Computed values

DFT-PBEsol gives Ge₄NbTi₂Zr (P2/m, no. 10) (2:2 superlattice) an average distance from Zr to its 12 nearest neighbors of 2.930 Å and an average distance from Nb to its 12 nearest neighbors of 2.895 Å.